Calculated properties

Task: estimate the DSH result for a Pt_Mg center in MgSiO3 ilmenite (1 out of 8).
Answer: theoretical widest gap near the Fermi level 6.024 eV, theoretical gap between filled and empty levels 6.024 eV, net spin moment of the cell 2 μB and largest spin moment on one atom 1.465 μB
Experiment gives undoped MgSiO3 (enstatite, Pbca) a band gap of 8.8 eV (300 K, normal-incidence specular reflectance).

Task: estimate the PBEsol result for the (100) surface of Ca4ZnO5 (I4) (11.0 Å film).
Answer: ionization potential 4.09 eV

Task: estimate the HSE06 result for a neutral Eu vacancy in Eu3B2O6 (R-3c) (44-atom cell) (remark: doubtful: the k-mesh, or the interpolation on it, may be too coarse).
Answer: theoretical gap between filled and empty levels 0.102 eV

Task: estimate the PET-OMat-S (machine-learned potential) result for FeCo4 (P-3m1) (remark: without LO-TO splitting).
Answer: top optical phonon 270 cm⁻¹

Q: What does r²SCAN+rVV10 give for Fe substituting for Al in AgAlO2 (P63/mmc) (1 in 8)?
A: The substitution energy is 4.57 eV.

Task: estimate the PBEsol result for La2CoMnO6 (P2_1/c).
Answer: volume 11.3 Å³ per atom

Task: estimate the HSE06 result for a V_La^{0} center (site 2 of 2) in LaZnAl (Imm2) (supercell of 24 atoms) (remark: doubtful: the average over energy may be far from the value at the Fermi level itself, and can even change the other way).
Answer: density of states within about 0.4 eV of the Fermi level 0.420 states/eV per atom

Task: estimate the r2SCAN result for ordered Ga0.75Al0.125In0.125As0.75Sb0.25 (Pm).
Answer: onset of strong absorption (10 per μm) 2.007 eV, reflectance at 589 nm 39.48 %, refractive index at 589 nm 4.278, extinction coefficient at 589 nm 0.645, refractive index at 193 nm 1.154 and extinction coefficient at 193 nm 2.593